First-principles data

1. Mg and Hf co-doped wurtzite GaN (8.33% and 8.33% of cation sites, respectively), (0001) film, 0% biaxial strain, one Ga40Mg4Hf4N48 SQS, single-domain: r²SCAN (remark: not checked against measurements) stiffness tensor element c11 321 GPa, stiffness tensor element c12 132 GPa, stiffness tensor element c13 103 GPa, stiffness tensor element c33 320 GPa, stiffness tensor element c44 87 GPa
2. wurtzite AlN doped with 33.3% In on the cation sites, (0001) film, +1% biaxial strain, one Al32In16N48 SQS, single-domain: LDA (remark: not checked against measurements) stiffness tensor element c11 310 GPa, stiffness tensor element c12 120 GPa, stiffness tensor element c13 105 GPa, stiffness tensor element c33 309 GPa, stiffness tensor element c44 88 GPa
3. polar orthorhombic (Pca21) Hf0.5Zr0.5O2 with Gd on 6.25% of the cation sites, Sc on 6.25% of the cation sites and compensating vacancies on 3.12% of the O sites, stress-free, one quasi-random Hf14Zr14Gd2Sc2O62 cell, single domain, axis 1 the long one and 3 along the polarization as counted from fluorite: HSE06 (remark: not checked against measurements; the polar phase is strongly distorted) stiffness tensor element c11 304 GPa, stiffness tensor element c22 410 GPa, stiffness tensor element c33 405 GPa, stiffness tensor element c23 131 GPa, stiffness tensor element c13 92 GPa, stiffness tensor element c12 117 GPa
4. Mg and Ti co-doped wurtzite AlN (12.5% and 12.5% of cation sites, respectively), no applied stress, one SQS realization with cell contents Al36Mg6Ti6N48, uniformly poled (one domain): PBEsol (remark: not checked against measurements) stiffness tensor element c11 324 GPa, stiffness tensor element c12 138 GPa, stiffness tensor element c13 118 GPa, stiffness tensor element c33 250 GPa, stiffness tensor element c44 98 GPa
5. polar orthorhombic (Pca21) Hf0.5Zr0.5O2, film orientation (111), biaxial strain +2%, alloy model: one Hf16Zr16O64 SQS, domain state: single, tensor axes: 1 = long axis, 3 = P direction from the fluorite reference: r²SCAN (remark: not checked against measurements) stiffness tensor element c11 278 GPa, stiffness tensor element c22 380 GPa, stiffness tensor element c33 379 GPa, stiffness tensor element c23 113 GPa, stiffness tensor element c13 68 GPa, stiffness tensor element c12 95 GPa
6. Be and Ti co-doped wurtzite GaN (8.33% and 8.33% of cation sites, respectively), no applied stress, one SQS realization with cell contents Ga40Be4Ti4N48, uniformly poled (one domain): LDA (remark: not checked against measurements) stiffness tensor element c11 348 GPa, stiffness tensor element c12 138 GPa, stiffness tensor element c13 109 GPa, stiffness tensor element c33 373 GPa, stiffness tensor element c44 90 GPa
7. polar orthorhombic (Pca21) ZrO2, (011) film, equibiaxial strain -1%, single domain, long axis labelled 1, polarization axis labelled 3 with its sense taken from the fluorite parent: LDA (remark: not checked against measurements) stiffness tensor element c11 429 GPa, stiffness tensor element c22 410 GPa, stiffness tensor element c33 378 GPa, stiffness tensor element c23 140 GPa, stiffness tensor element c13 141 GPa, stiffness tensor element c12 183 GPa
8. ZrO2 (polar orthorhombic Pca2₁) doped with Gd on 6.25% of the cation sublattice and charge-balanced by vacancies on 1.56% of O sites, film orientation (001), biaxial strain +1%, alloy model: one Zr30Gd2O63 SQS, domain state: single, tensor axes: 1 = long axis, 3 = P direction from the fluorite reference: PBEsol (remark: not checked against measurements) stiffness tensor element c11 309 GPa, stiffness tensor element c22 353 GPa, stiffness tensor element c33 351 GPa, stiffness tensor element c23 121 GPa, stiffness tensor element c13 103 GPa, stiffness tensor element c12 118 GPa
9. Si-doped polar orthorhombic HfO2 (Pca2₁) with Si on 6.25% of cation sites, film orientation (001), biaxial strain -1%, alloy model: one Hf30Si2O64 SQS, domain state: single, tensor axes: 1 = long axis, 3 = P direction from the fluorite reference: r²SCAN (remark: not checked against measurements) stiffness tensor element c11 319 GPa, stiffness tensor element c22 395 GPa, stiffness tensor element c33 402 GPa, stiffness tensor element c23 139 GPa, stiffness tensor element c13 84 GPa, stiffness tensor element c12 137 GPa
10. polar orthorhombic (Pca21) ZrO2 with Ti on 6.25% of the cation sites, (001) film at -2% biaxial strain, one quasi-random Zr30Ti2O64 cell, single domain, axis 1 the long one and 3 along the polarization as counted from fluorite: PBEsol (remark: not checked against measurements) stiffness tensor element c11 424 GPa, stiffness tensor element c22 376 GPa, stiffness tensor element c33 389 GPa, stiffness tensor element c23 142 GPa, stiffness tensor element c13 131 GPa, stiffness tensor element c12 187 GPa
11. Ce-doped polar orthorhombic HfO2 (Pca2₁) with Ce on 6.25% of cation sites, film orientation (001), biaxial strain +1%, alloy model: one Hf30Ce2O64 SQS, domain state: single, tensor axes: 1 = long axis, 3 = P direction from the fluorite reference: r²SCAN+rVV10 (remark: not checked against measurements) stiffness tensor element c11 342 GPa, stiffness tensor element c22 396 GPa, stiffness tensor element c33 378 GPa, stiffness tensor element c23 126 GPa, stiffness tensor element c13 101 GPa, stiffness tensor element c12 126 GPa
12. Pca2₁ Hf0.5Zr0.5O2 with Al on 12.5% and Ta on 12.5% of the cation sites, σ = 0, Hf12Zr12Al4Ta4O64 SQS (one configuration), monodomain, direction 1 = longest axis, direction 3 = +P defined from the fluorite structure: r²SCAN+rVV10 (remark: not checked against measurements) stiffness tensor element c11 231 GPa, stiffness tensor element c22 366 GPa, stiffness tensor element c33 350 GPa, stiffness tensor element c23 114 GPa, stiffness tensor element c13 43 GPa, stiffness tensor element c12 86 GPa
13. ZrO2 (polar orthorhombic Pca2₁) doped with In on 6.25% of the cation sublattice and charge-balanced by vacancies on 1.56% of O sites, film orientation (111), biaxial strain 0%, alloy model: one Zr30In2O63 SQS, domain state: single, tensor axes: 1 = long axis, 3 = P direction from the fluorite reference: r²SCAN+rVV10 (remark: not checked against measurements) stiffness tensor element c11 357 GPa, stiffness tensor element c22 378 GPa, stiffness tensor element c33 377 GPa, stiffness tensor element c23 129 GPa, stiffness tensor element c13 112 GPa, stiffness tensor element c12 144 GPa
14. polar orthorhombic (Pca21) HfO2 with Al on 3.12% of the cation sites and Nb on 3.12% of the cation sites, stress-free, one quasi-random Hf30AlNbO64 cell, single domain, axis 1 the long one and 3 along the polarization as counted from fluorite: r²SCAN+rVV10 (remark: not checked against measurements) stiffness tensor element c11 381 GPa, stiffness tensor element c22 409 GPa, stiffness tensor element c33 406 GPa, stiffness tensor element c23 132 GPa, stiffness tensor element c13 109 GPa, stiffness tensor element c12 143 GPa
15. Hf0.5Zr0.5O2 (polar orthorhombic, Pca2_1) co-doped with Y on 6.25% and Ga on 6.25% of cation sites, with charge-compensating vacancies on 3.12% of the O sublattice, σ = 0, Hf14Zr14Y2Ga2O62 SQS (one configuration), monodomain, direction 1 = longest axis, direction 3 = +P defined from the fluorite structure: LDA (remark: not checked against measurements) stiffness tensor element c11 345 GPa, stiffness tensor element c22 362 GPa, stiffness tensor element c33 381 GPa, stiffness tensor element c23 137 GPa, stiffness tensor element c13 119 GPa, stiffness tensor element c12 160 GPa
16. Sn-doped polar orthorhombic Hf0.5Zr0.5O2 (Pca2₁) with Sn on 6.25% of cation sites, film orientation (001), biaxial strain +2%, alloy model: one Hf15Zr15Sn2O64 SQS, domain state: single, tensor axes: 1 = long axis, 3 = P direction from the fluorite reference: PBEsol (remark: not checked against measurements) stiffness tensor element c11 208 GPa, stiffness tensor element c22 348 GPa, stiffness tensor element c33 334 GPa, stiffness tensor element c23 102 GPa, stiffness tensor element c13 53 GPa, stiffness tensor element c12 61 GPa
17. polar orthorhombic (Pca21) ZrO2 with V on 12.5% of the cation sites and N on 6.25% of the anion sites, stress-free, one quasi-random Zr28V4O60N4 cell, single domain, axis 1 the long one and 3 along the polarization as counted from fluorite: PBEsol (remark: not checked against measurements; a more distorted form of the stress-free polar phase is lower) stiffness tensor element c11 268 GPa, stiffness tensor element c22 349 GPa, stiffness tensor element c33 345 GPa, stiffness tensor element c23 131 GPa, stiffness tensor element c13 91 GPa, stiffness tensor element c12 116 GPa
18. GaN in the wurtzite structure, (0001)-oriented film, ε = +1% (biaxial), monodomain: r²SCAN (remark: not checked against measurements) stiffness tensor element c11 344 GPa, stiffness tensor element c12 117 GPa, stiffness tensor element c13 90 GPa, stiffness tensor element c33 379 GPa, stiffness tensor element c44 99 GPa
19. HfO2 (polar orthorhombic Pca2₁) doped with Y on 6.25% of the cation sublattice and charge-balanced by vacancies on 1.56% of O sites, film orientation (001), biaxial strain -3%, alloy model: one Hf30Y2O63 SQS, domain state: single, tensor axes: 1 = long axis, 3 = P direction from the fluorite reference: LDA (remark: not checked against measurements) stiffness tensor element c11 480 GPa, stiffness tensor element c22 403 GPa, stiffness tensor element c33 445 GPa, stiffness tensor element c23 166 GPa, stiffness tensor element c13 168 GPa, stiffness tensor element c12 232 GPa
20. Hf0.5Zr0.5O2 (polar orthorhombic Pca2₁) doped with Ga on 12.5% of the cation sublattice and charge-balanced by vacancies on 3.12% of O sites, film orientation (001), biaxial strain 0%, alloy model: one Hf14Zr14Ga4O62 SQS, domain state: single, tensor axes: 1 = long axis, 3 = P direction from the fluorite reference: r²SCAN (remark: not checked against measurements; the polar phase is strongly distorted) stiffness tensor element c11 299 GPa, stiffness tensor element c22 363 GPa, stiffness tensor element c33 368 GPa, stiffness tensor element c23 126 GPa, stiffness tensor element c13 89 GPa, stiffness tensor element c12 116 GPa
21. wurtzite AlN doped with 25% Gd on the cation sites, no applied stress, one SQS realization with cell contents Al36Gd12N48, uniformly poled (one domain): LDA (remark: not checked against measurements) stiffness tensor element c11 275 GPa, stiffness tensor element c12 133 GPa, stiffness tensor element c13 121 GPa, stiffness tensor element c33 262 GPa, stiffness tensor element c44 77 GPa
22. HfO2 (polar orthorhombic Pca2₁) doped with La on 12.5% of the cation sublattice and charge-balanced by vacancies on 3.12% of O sites, σ = 0, Hf28La4O62 SQS (one configuration), monodomain, direction 1 = longest axis, direction 3 = +P defined from the fluorite structure: PBEsol (remark: not checked against measurements) stiffness tensor element c11 299 GPa, stiffness tensor element c22 351 GPa, stiffness tensor element c33 355 GPa, stiffness tensor element c23 131 GPa, stiffness tensor element c13 121 GPa, stiffness tensor element c12 119 GPa
23. wurtzite ZnO doped with 41.7% Be on the cation sites, no applied stress, one SQS realization with cell contents Zn28Be20O48, uniformly poled (one domain): HSE06 (remark: not checked against measurements) stiffness tensor element c11 259 GPa, stiffness tensor element c12 123 GPa, stiffness tensor element c13 110 GPa, stiffness tensor element c33 259 GPa, stiffness tensor element c44 63 GPa
24. Pca2₁ HfO2 with La on 6.25% and Ta on 6.25% of the cation sites, film orientation (001), biaxial strain 0%, alloy model: one Hf28La2Ta2O64 SQS, domain state: single, tensor axes: 1 = long axis, 3 = P direction from the fluorite reference: PBEsol (remark: not checked against measurements) stiffness tensor element c11 357 GPa, stiffness tensor element c22 384 GPa, stiffness tensor element c33 369 GPa, stiffness tensor element c23 133 GPa, stiffness tensor element c13 114 GPa, stiffness tensor element c12 145 GPa